DFT results

YNi2B2C (space group I4/mmm) was studied in GGA-PBEsol, where its electronic density of states near the Fermi level (within about 0.2 eV) equals 0.495 states/eV per atom.
Within GGA-PBEsol, TiNbCo4 (space group Pmma) (under biaxial strain of +2.4% in the (010) plane) is found to have a calculated VBM–CBM gap of 0.00 eV.
HfZr2S6 (space group P-3m1) (under biaxial strain of -3.6% in the (10-10) plane) was studied in DFT-LDA, where its E(ε) − E(0) equals 28.93 meV/atom and its half-trace of the in-plane stress tensor (compression negative) equals -7.369 GPa.
KSr2AsCl2 (space group P-6m2) was studied in GGA-PBEsol, where its ΘD (elastic) equals 214.2 K.